{"formula": "Ta3Rh5", "sg": "Cmmm", "case": "-1.6% biaxial strain in the (001) plane", "xc": "r2SCAN meta-GGA", "unit-cell parameter a [Å]": 7.441, "unit-cell parameter b [Å]": 7.990, "c-axis length [Å]": 4.046, "crystal density [g/cm3]": 14.60, "mean nearest-neighbour distance [Å]": 2.669, "shortest center-to-vertex distance in the Rh coordination polyhedron [Å]": 2.640}
{"formula": "CsRbThPbS4", "sg": "P2/m", "xc": "MACE-MPA-0 (machine-learned potential)", "enthalpy of formation [eV per atom]": -1.41}
{"formula": "ordered Cs0.5Rb0.5HCl2", "sg": "I422", "xc": "WC", "remark": "doubtful", "harmonic mean of the directional hole effective masses [m_e]": 4.000}
{"formula": "beta-GaS", "sg": "P63/mmc", "case": "+3.38% shear strain between [1-100] and [11-20]", "xc": "r2SCAN+D3(BJ)", "energy relative to the unstrained structure [meV/atom]": 3.486, "shearing stress [GPa]": 1.538}
{"formula": "CaPtCuSi2", "sg": "I-4m2", "xc": "PET-OMat-S (machine-learned potential)", "VRH shear modulus G [GPa]": 43.94, "Young's modulus E in the Hill approximation [GPa]": 115.6, "second-order elastic constant C11 [GPa]": 163.8, "second-order elastic constant C12 [GPa]": 47.48, "second-order elastic constant C13 [GPa]": 87.37, "second-order elastic constant C33 [GPa]": 182.9}
{"formula": "Gd3ScO", "sg": "Pm-3m", "case": "+2.4% biaxial strain in the (001) plane", "xc": "LDA+U", "remark": "not the ground state", "magnetic moment per atom [μ_B/atom]": 4.38}
{"formula": "ordered Mg0.25Cd0.75S0.75Se0.25", "sg": "P3m1", "case": "at 1 GPa", "xc": "r2SCAN meta-GGA", "remark": "without LO-TO splitting", "top zone-centre optical mode [cm⁻¹]": 328}
{"formula": "BaPdInZn2", "sg": "I4mm", "xc": "r2SCAN meta-GGA", "enthalpy of formation [eV per atom]": -0.41}
{"formula": "NiO", "sg": "R-3m", "case": "-0.75% uniaxial strain along [11-20]", "xc": "HSE06 hybrid DFT", "frequency of the highest optical mode at Γ in the computed cell [cm⁻¹]": 557.4, "largest atomic spin magnetic moment [μB]": 1.700, "energy relative to the unstrained structure [meV/atom]": 0.463, "axial stress under uniaxial loading (tensile positive) [GPa]": -2.079, "experiment": "unstrained NiO (rhombohedral, R-3m): ordered moment = 2 μB (for Ni, neutron diffraction)"}
{"formula": "TlNbO4", "sg": "Pnc2", "xc": "SevenNet-l3i5 (machine-learned potential)", "remark": "without LO-TO splitting", "top zone-centre optical mode [cm⁻¹]": 774}
{"formula": "Ti2SnN", "sg": "R-3m", "xc": "HSE06 hybrid DFT", "lowest zone-center optical phonon frequency (negative if imaginary) [cm⁻¹]": 101.0}
{"formula": "Ca2HfZrSb4", "sg": "P2/m", "xc": "AM05", "calculated bandgap [eV]": 0.00}
{"formula": "Si4C3Ge", "sg": "P-43m", "case": "at 6 GPa", "xc": "LAK", "DOS near EF (about ±0.2 eV) [states/eV per atom]": 0.119}
{"formula": "Cu6SnMoSe4S4", "sg": "Imm2", "xc": "r2SCAN+rVV10", "enthalpy of formation [eV per atom]": -0.46}
{"formula": "LaMnFeSn2", "sg": "I-4m2", "xc": "HSE03", "remark": "not the ground state", "volume per atom [Å^3/atom]": 23.8}
{"formula": "SrPb3O4", "sg": "I4mm", "xc": "DFT-LDA", "calculated bandgap [eV]": 1.91}
{"formula": "Mg4VO5", "sg": "I4/m", "xc": "r2SCAN meta-GGA", "remark": "not the ground state", "largest atomic spin magnetic moment [μB]": 2.360}
{"formula": "ordered Ba0.5Sr0.5SnTe2", "sg": "P2/m", "xc": "GW (G0W0@HSE06)", "calculated bandgap [eV]": 1.90}
{"formula": "Pb7Sn3", "sg": "C2/m", "case": "-2% biaxial strain in the (001) plane", "xc": "DFT (PBEsol)", "unit-cell parameter a [Å]": 17.06, "unit-cell parameter b [Å]": 4.846, "c-axis length [Å]": 7.023, "crystal density [g/cm3]": 10.48, "mean nearest-neighbour distance [Å]": 3.346, "shortest center-to-vertex distance in the Pb coordination polyhedron [Å]": 3.321}
{"formula": "GaAl5N6", "sg": "P31m", "xc": "DFT (PBEsol)", "n_avg (long-wavelength limit, mean over directions)": 2.183, "ne − no": 0.046}
{"formula": "Ba2SF2", "sg": "P-3m1", "xc": "vdW-DF-C09", "bulk modulus [GPa]": 56}
{"formula": "CaLaPt2Zn2", "sg": "P-3m1", "xc": "MACE-MPA-0 (machine-learned potential)", "enthalpy of formation [eV per atom]": -0.84}
{"formula": "SiO2", "sg": "P6322", "xc": "HSE06 hybrid DFT", "unit-cell parameter a [Å]": 5.077, "c-axis length [Å]": 8.555, "crystal density [g/cm3]": 2.090, "mean nearest-neighbour distance [Å]": 1.605, "shortest center-to-vertex distance in the O coordination polyhedron [Å]": 1.602, "first-shell O bond distance (max.) [Å]": 1.608, "experiment": "a = 5.01 Å (β-tridymite (intermediate)); SiO2 (hexagonal): density = 2650 kg/m³ (298 K)"}
{"formula": "Na2Ta2SeS3", "sg": "P3m1", "xc": "r2SCAN meta-GGA", "static dielectric constant ε0": 11.9}
{"formula": "IrCo2Al2Ga", "sg": "I4/mmm", "xc": "DFT (PBEsol)", "alloy formation enthalpy from the P4/mmm parent compounds IrCo2Al3 and IrCo2Ga3 [meV/atom]": 12.39, "Poisson's ratio νH in the Hill approximation": 0.281, "polycrystalline longitudinal elastic wave velocity vl [km/s]": 5.981, "transverse sound velocity vt of the polycrystalline aggregate [km/s]": 3.298, "Debye temperature from elastic wave velocities [K]": 476.7}
{"formula": "Al4P2AsSb", "sg": "P3m1", "case": "on the lattice of Ga4P2AsSb", "xc": "HSE06 hybrid DFT", "calculated bandgap [eV]": 1.09}
{"formula": "2H-CdI2", "sg": "P-3m1", "xc": "r2SCAN+rVV10", "lowest zone-center optical phonon frequency (negative if imaginary) [cm⁻¹]": 57.26, "orientation-averaged phonon thermal conductivity at 300 K [W/(m·K)]": 1.029, "basal-plane (⊥ c) lattice thermal conductivity at T = 300 K [W/(m·K)]": 1.306, "c-axis phonon thermal conductivity κph at T = 300 K [W/(m·K)]": 0.475, "mean κ_lat of the monoisotopic crystal at T = 300 K [W/(m·K)]": 1.030}
{"formula": "MgSn2S2Se", "sg": "Immm", "xc": "DFT (PBEsol)", "volume per atom [Å^3/atom]": 22.7}
{"formula": "TiCu7", "sg": "Fm-3m", "case": "on the lattice of TiIr7", "xc": "HSE06 hybrid DFT", "remark": "doubtful", "magnetic moment per atom [μ_B/atom]": 0.28}
{"formula": "Li2Ca2AsP", "sg": "P-4m2", "xc": "DFT (PBEsol)", "VRH shear modulus G [GPa]": 18.95, "Young's modulus E in the Hill approximation [GPa]": 49.35, "second-order elastic constant C11 [GPa]": 66.17, "second-order elastic constant C12 [GPa]": 37.04, "second-order elastic constant C13 [GPa]": 21.66, "second-order elastic constant C33 [GPa]": 81.56}
{"formula": "BaSiS3", "sg": "C2/m", "xc": "DFT (PBEsol)", "enthalpy of formation [eV per atom]": -1.38}
{"formula": "FeAu3", "sg": "I4/mmm", "xc": "r2SCAN meta-GGA", "calculated bandgap [eV]": 0.00}